formula; system; functional; remark; result
zinc blende GaAs; Te-vacancy pair (Te_As–V_Ga), charge 0, spin 1, about C3v symmetry, nucleus: As with 4 Ga at 2.45 to 2.48 Å, 4.12 Å from the atom with the most spin, mean of 6 alike; HSE; "the ground state is unsure; probably depends on the cell's size; the isotropic part lacks core polarization; in a test radical the isotropic part was over 25% off the all-electron value"; "isotropic ⁷⁵As hyperfine coupling a 6.39 MHz; axial ⁷⁵As hyperfine coupling b (A∥ = a + 2b) 8.85 MHz"
adsorbate-free Nb(110) surface; ordered monolayer of the phosphonic acid C12H27O3P (R-PO(OH)2 → RPO3H* + ½ H2, R = dodecyl), 4.34 molecules per square nanometre, with 1 in the computational cell; r²SCAN+rVV10 on rev-vdW-DF2 geometries; "this kind of calculation missed its lab check; such changes were mostly too negative"; change in work function on coating -2.50 eV
β-Si3N4; Ge-Hf pair (Ge_Si–Hf_Si), ground-state structure at each charge state q; DD-r²SCAN; "the pair may not be bound; not checked against measurements"; "lowest principal value of the elastic dipole (positive if it expands the crystal) (charge 0) 20.1 eV; middle principal value of the elastic dipole (positive if it expands the crystal) (charge 0) 28.0 eV; highest principal value of the elastic dipole (positive if it expands the crystal) (charge 0) 32.7 eV"
polar orthorhombic (Pca21) HfO2 with Sc on 6.25% of the cation sites and compensating vacancies on 1.56% of the O sites; clamped to the polar phase's (111) plane at -3% biaxial strain, in its own lowest orientation, one quasi-random Hf30Sc2O63 cell; r²SCAN; not checked against measurements; energy relative to the polar Pca21 film -1.8 meV per formula unit
elementary step Hf(HF)(NH)F3* → Hf(NH)F3* + HF* on HfN(100) with mixed Hf/N termination; -; harmonic transition-state theory on rev-vdW-DF2; "this method missed its lab check on barriers; freeing the products takes more than this barrier; a reactant or product has no intact minimum"; "log10 of the forward rate constant in s⁻¹ (200 °C) 8.8; log10 of the forward rate constant in s⁻¹ (300 °C) 9.6; log10 of the forward rate constant in s⁻¹ (400 °C) 10.1"
amorphous indium gallium zinc oxide with an atomic ratio of In:Ga:Zn = 3:1:1; "O atom (bonded to 2 In and 2 Zn; 2.65 Å from the defect) at an O vacancy holding two H (charge +2; as one H on metal and a hydroxyl; the missing O was bonded to 3 In and 1 Zn; nearest metals In at 2.1 Å, In at 2.2 Å, Zn at 2.7 Å, In at 2.7 Å and Zn at 2.9 Å)"; HSE06 on r²SCAN geometries; "such values missed their lab check; a learned potential made the glass"; quadrupole coupling C_Q of ¹⁷O -2.15 MHz
hydrogen-passivated Si(100)-2×1 surface with one hydrogen atom on each dimer atom; "etch step (*Si)2(*SiH)SiF + HF(g) + H2O(g) → (*Si)(*SiH)SiF2 + *SiH + H2O(g) (HF breaking the Si-Si back bond, with H2O as the proton's relay; doped with As; As in place of a subsurface Si, two bonds from the site), computational cell spanning 1.18 nm² in the surface plane"; transition-state theory on RPBE//r²SCAN+rVV10; "r2SCAN+rVV10 missed its lab check on barriers; a lower path may exist; a state is metallic, and so sensitive to the k-mesh; for very heavy doping, and the dopant's effect is uncertain by about 0.1 eV"; log10 of the rate constant of crossing the barrier in s⁻¹ (from the adsorbed state, 25 °C) -9.6
m-phase HfO2(010) film between TiN(001) contacts with 7.5 added oxygen atoms per square nanometer; "added Al atom (bonded to 1 O at 1.83 Å and 4 N at 2.06 to 2.17 Å; in the electrode's outer plane) at Al on Ti's site (in the electrode's outer plane) in a stack"; PBEsol ΔSCF on r²SCAN geometries; "atoms' shifts narrowly missed their lab check; one small model of the interface; the oxide's binding energies are probably too high"; core-level Al 2p binding energy (from the Fermi level, calibrated to one measured line) 74.45 eV